DFT results

monoclinic HgCd₂Mg₂SeTe₄ (Cm) by DFT-HSE06 → highest zone-centre vibration of the computed cell 277.1 cm⁻¹, energy of mixing from Cd4HgSeTe4 and Mg4HgSeTe4 in the Imm2 structure 1.373 meV/atom
monoclinic InScCl₄Br₂ (C2) by DFT-r2SCAN → electron effective mass 1.25 m_e
AuCu2Zn (Pmmm) by DFT-PBEsol (remark: doubtful: the average over energy may be far from the value at the Fermi level itself, and can even change the other way) → density of states within about 0.2 eV of the Fermi level 0.288 states/eV per atom
orthorhombic SnMgPAs (I2₁2₁2₁) by DFT-PBEsol → lowest optical phonon at the zone centre (negative if imaginary) 68.46 cm⁻¹